Computed values

Crystal, Space group, System, experiment, Theory, Remark, Ionization energy [eV]
(110)-oriented Br3K surface, #2, 10.9 Å thick, -, HSE12, -, 7.32
(11-20)-oriented TeZn surface, #181, 9.2 Å thick, TeZn (F-43m): ionisation energy = 5.79 eV, HSE06, -, 5.18
Ga2PAs, Pca21, "(100) surface, 10.2 Å film", -, HSE06, -, 5.38
CoMn2O6, #162, "two-dimensional structure, layer count 2", -, HSE06+D3(BJ), -, 9.46
Sr2Ru3O8, C2/m, "(110) surface, 10.8 Å film", -, HISS, doubtful: this k-mesh is coarse for a metal, 5.42
MnAs2F12, P-1, "sheet, 1 layer", -, HSEsol, -, 10.13
(001)-oriented tetragonal Na3S4Sb surface, -, 10.8 Å thick, -, r2SCAN+D3(BJ)-ATM, -, 6.50
GaP, P42/mnm, "(001) surface, 7.7 Å film", GaP (F-43m): ionisation energy = 6 eV (approximate), r2SCAN, -, 5.75